First-principles data

At the DFT (PBEsol) level, Sn-alloyed polar Pca2₁ ZrO2 with Sn on 6.25% of cation sites ((001) layer under equibiaxial strain of 0%, one Zr30Sn2O64 special quasi-random cell, domain-wall-free polarization reversal through the tetragonal phase) (remark: not checked against measurements) shows a switching barrier of 40.7 meV per formula unit, an energy of the reversed state relative to the start, with the dopants left in place of 0.9 meV per formula unit and a spontaneous polarization (half the charge switched along c) of 52.4 μC/cm². According to DFT (PBEsol), yttrium-doped HfO2 in the polar Pca2_1 phase, Y on 12.5% of cation sites with compensating V_O on 3.12% of O sites ((111)-oriented film at +2% epitaxial strain, biaxial, one Hf28Y4O62 special quasirandom structure, uniform switching through the Pbcm phase, oxygen ions passing through the cation planes) (remark: not checked against measurements) has a switching barrier of 190.2 meV per formula unit, an energy of the reversed state relative to the start, with the dopants left in place of 17.2 meV per formula unit and a spontaneous polarization (half the charge switched along c) of 72.7 μC/cm². At the DFT-LDA level, GaN (wurtzite), Sr content 4.17% and Ti content 4.17% of cation sites (zero pressure, single Ga44Sr2Ti2N48 SQS realization, uniform (no nucleation or domain walls) switching through the layered hexagonal structure) (remark: not checked against measurements) shows a switching barrier of 430.1 meV per formula unit, an energy of the reversed state relative to the start, with the dopants left in place of 4.0 meV per formula unit and a spontaneous polarization (half the charge switched along c) of 133.2 μC/cm². According to DFT (PBEsol), wurtzite ZnO containing 8.33 at.% beryllium relative to total cations (-3% biaxially strained (0001) film, disorder represented by a single Zn44Be4O48 SQS, concerted polarization flip through the flat-layered hexagonal structure) (remark: not checked against measurements) has a switching barrier of 334.7 meV per formula unit, an energy of the reversed state relative to the start, with the dopants left in place of 0.1 meV per formula unit and a spontaneous polarization (half the charge switched along c) of 101.2 μC/cm². At the DFT (PBEsol) level, polar orthorhombic (Pca21) HfO2 with Sr on 3.12% of the cation sites and Ta on 6.25% of the cation sites (stress-free, one quasi-random Hf29Ta2SrO64 cell, uniform polarization reversal with the polar and spacer layers swapping roles) (remark: not checked against measurements; another path to the same state is lower) shows a switching barrier of 75.5 meV per formula unit. At the HSE06 on r2SCAN+rVV10 geometries level, polar orthorhombic (Pca21) HfO2 with Sr on 6.25% of the cation sites and Mo on 6.25% of the cation sites (stress-free, one quasi-random Hf28Sr2Mo2O64 cell, uniform polarization reversal through the tetragonal structure) (remark: not checked against measurements) shows a switching barrier of 12.6 meV per formula unit. According to r2SCAN meta-GGA, the polar Pca2₁ phase of Hf0.5Zr0.5O2 with 6.25 cat.% La and H on 3.12% of anion sites (stress-free, single Hf15Zr15La2O62H2 special quasirandom structure, collective polarization reversal through the Pbcm intermediate with oxygen crossing the cation planes) (remark: not checked against measurements) has a switching barrier of 150.5 meV per formula unit, an energy of the reversed state relative to the start, with the dopants left in place of 1.2 meV per formula unit and a spontaneous polarization (half the charge switched along c) of 66.9 μC/cm². According to DFT-LDA, zinc-doped Hf0.5Zr0.5O2 in the polar Pca2_1 phase, Zn on 3.12% of cation sites with compensating V_O on 1.56% of O sites ((111) thin film, -2% epitaxial strain, one Zr16Hf15ZnO63 SQS supercell, lowest unconstrained path found for ferroelectric switching of 32 f.u.) (remark: not checked against measurements) has a switching barrier of 21.7 meV per formula unit. According to r2SCAN meta-GGA, lutetium-doped Hf0.5Zr0.5O2 in the polar Pca2_1 phase, Lu on 6.25% of cation sites with compensating V_O on 1.56% of O sites ((001)-oriented film at +2% epitaxial strain, biaxial, one Hf15Zr15Lu2O63 special quasirandom structure, uniform switching through the Pbcm phase, oxygen ions passing through the cation planes) (remark: not checked against measurements) has a switching barrier of 172.6 meV per formula unit, an energy of the reversed state relative to the start, with the dopants left in place of 3.9 meV per formula unit and a spontaneous polarization (half the charge switched along c) of 70.8 μC/cm². At the DFT (PBEsol) level, AlN (wurtzite), Ca content 16.7% and Zr content 16.7% of cation sites ((0001) thin film, +1% epitaxial strain, one Al32Ca8Zr8N48 SQS supercell, lowest unconstrained path found for ferroelectric switching of 48 f.u.) (remark: not checked against measurements) shows a switching barrier of 39.2 meV per formula unit. According to r2SCAN+rVV10, wurtzite Al0.67Sc0.33N with Ca on 8.33% of the cation sites and Ti on 8.33% of the cation sites (stress-free, one quasi-random Al24Sc16Ti4Ca4N48 cell, lowest unconstrained path found for polarization reversal in 48 formula units) (remark: not checked against measurements) has a switching barrier of 47.9 meV per formula unit. At the HSE06 on r2SCAN+rVV10 geometries level, wurtzite Zn0.67Mg0.33O with substitutional Li on 8.33% of cations, charge-compensated by O vacancies on 4.17% of the O sublattice (0 GPa, one Zn28Mg16Li4O46 quasirandom supercell, lowest of the unconstrained ferroelectric switching paths found, 48 formula units) (remark: not checked against measurements) shows a switching barrier of 51.7 meV per formula unit. According to r2SCAN meta-GGA, polar orthorhombic (Pca21) Hf0.5Zr0.5O2 with Gd on 12.5% of the cation sites and F on 6.25% of the anion sites (stress-free, one quasi-random Hf14Zr14Gd4O60F4 cell, uniform polarization reversal with oxygen crossing the cation planes, through Pbcm) (remark: not checked against measurements) has a switching barrier of 145.9 meV per formula unit, an energy of the reversed state relative to the start, with the dopants left in place of 1.5 meV per formula unit and a spontaneous polarization (half the charge switched along c) of 65.1 μC/cm². According to r2SCAN meta-GGA, zinc-doped ZrO2 in the polar Pca2_1 phase, Zn on 3.12% of cation sites with compensating V_O on 1.56% of O sites ((001)-oriented film at +2% epitaxial strain, biaxial, one Zr31ZnO63 special quasirandom structure, uniform switching through the Pbcm phase, oxygen ions passing through the cation planes) (remark: not checked against measurements) has a switching barrier of 152.0 meV per formula unit, an energy of the reversed state relative to the start, with the dopants left in place of 0.1 meV per formula unit and a spontaneous polarization (half the charge switched along c) of 71.8 μC/cm². At the DFT-LDA level, Ge- and Ti-codoped o-Hf0.5Zr0.5O2 (Pca2₁), Ge at 6.25% and Ti at 6.25% of the cation sublattice (zero stress, single Hf14Zr14Ge2Ti2O64 SQS, homogeneous polarization switching via the tetragonal phase) (remark: not checked against measurements) shows a switching barrier of 32.4 meV per formula unit, an energy of the reversed state relative to the start, with the dopants left in place of 8.3 meV per formula unit and a spontaneous polarization (half the charge switched along c) of 48.4 μC/cm². According to DFT-LDA, Ca- and Nb-codoped o-ZrO2 (Pca2₁), Ca at 3.12% and Nb at 6.25% of the cation sublattice (0 GPa, one Zr29Nb2CaO64 quasirandom supercell, lowest of the unconstrained ferroelectric switching paths found, 32 formula units) (remark: not checked against measurements) has a switching barrier of 28.2 meV per formula unit.